crystal  system  functional  remark  result
fcc Cu Σ5(210)[001] symmetric tilt grain boundary with substitutional W  GB coverage of one W atom per 0.14 nm², uniaxial strain along the GB normal at 0 K with no lateral strain, 30-site bicrystal supercell, shortest dimension 3.6 Å, 12 Å between GBs, zero strain at the solute-free bicrystal length, positive in tension  RPBE  not fully relaxed  normal component of stress at 24.75% extension 10.9 GPa; normal component of stress at 25.5% extension 11.8 GPa; normal component of stress at 27% extension 11.5 GPa
perfect crystal of hcp Ru  smallest cell, too small to slip, elongated along the normal to (11-22) at 0 K without lateral cell relaxation or shear, tensile stress counted positive  r²SCAN  -  normal component of stress at 0% extension 0.1 GPa; normal component of stress at 3% extension 16.2 GPa; normal component of stress at 6% extension 28.3 GPa; normal component of stress at 9% extension 37.1 GPa; normal component of stress at 12% extension 43.0 GPa; normal component of stress at 15% extension 46.6 GPa